Q: What does rev-vdW-DF2 give for CH3CH2OH(a) → CH2CH2OH(a) + H(a) on the Ir(111) surface with a preadsorbed fluorine density of 11.6 atoms/nm² (1.03 nm² cell) (remark: not checked against measurements)?
A: The reaction energy (each species adsorbed separately) is -0.12 eV.

Task: estimate the ωB97M-V//r2SCAN+rVV10 result for the reaction N-H* + SiHCl3 → N-SiCl3* + H2 on amorphous Si3N4 with 4.3×10¹⁴ cm⁻² NH2 and 4.3×10¹⁴ cm⁻² NH (1.16 nm² cell) (remark: not checked against measurements; its edge-sharing tetrahedra may be unusually reactive; one patch of a glass that a learned potential made; other bonds change too; the slab has a lower form).
Answer: reaction energy (from the separated reactants to the adsorbed products) -1.20 eV, reaction energy (from the separated reactants to the separated products) -1.09 eV and desorption energy of the gaseous product 0.11 eV